Computed values

Q: What does DFT (LDA) give for the (101) surface plane of YTi2S4I [P4/mmm, No. 123] (12.4 Å thick film)?
A: The work function is 5.0 eV.

Task: estimate the DFT-HSE06 result for the (010) surface plane of La2NiSn4 [Amm2, No. 38] (6.8 Å thick film).
Answer: work function 3.8 eV

Q: What does DFT-PBEsol give for a slab cut parallel to the (100) plane of MnCoSn4 (thickness ≈ 10 Å, In substituted for the outermost Sn)?
A: The work function is 4.1 eV.

Q: What does DFT (LDA) give for the (10-11) surface plane of Ir3Co2 [R-3m, No. 166] (9.2 Å thick film)?
A: The work function is 5.1 eV.

Task: estimate the TM result for a slab cut parallel to the (001) plane of trinickel phosphide (Ni3P) (thickness ≈ 10 Å, Pt substituted for the outermost Ni).
Answer: work function 4.6 eV

Task: estimate the DFT-HSE06 result for the (101) surface of Nb2Co [I4/mcm] (5.7 Å film).
Answer: work function 4.1 eV

Task: estimate the DFT-HSE06 result for the (100) surface plane of MgCoGe [P4/nmm, No. 129] (13.4 Å thick film).
Answer: work function 4.2 eV

Task: estimate the DFT-r2SCAN result for the (10-10) surface plane of WTiC2 [P31m, No. 157] (5.9 Å thick film).
Answer: work function 5.1 eV

Task: estimate the r²SCAN+rVV10 result for the (010) surface plane of WCo5Pt6 [Cmmm, No. 65] (5.7 Å thick film).
Answer: work function 5.0 eV

Task: estimate the rev-vdW-DF2 result for a sheet of PdF4 [Cmce] (1 layer).
Answer: work function 9.3 eV

Task: estimate the DFT-r2SCAN result for a slab cut parallel to the (10-10) plane of MgRh2 (thickness ≈ 13 Å, Al substituted for the outermost Mg).
Answer: work function 4.6 eV

Task: estimate the DFT-PBEsol result for a slab cut parallel to the (001) plane of Ir2Rh (thickness ≈ 11 Å, Ag substituted for the outermost Rh).
Answer: work function 5.2 eV

Q: What does DFT-HSE06 give for a slab cut parallel to the (10-10) plane of Hf6Sn2Ge (thickness ≈ 13 Å, indices referred to the ordered cell, Pb substituted for the outermost Sn)?
A: The work function is 3.9 eV.

Q: What does MVS give for the (110) surface plane of PtPd8As2 [C2/m, No. 12] (11.5 Å thick film)?
A: The work function is 4.6 eV.

Task: estimate the DFT (LDA) result for the (010) surface plane of HfZr3NbN5 [Imm2, No. 44] (6.8 Å thick film).
Answer: work function 2.7 eV

Q: What does DFT-r2SCAN give for the (100) surface plane of V3Ga2 [P4/mbm, No. 127] (13.0 Å thick film)?
A: The work function is 4.4 eV.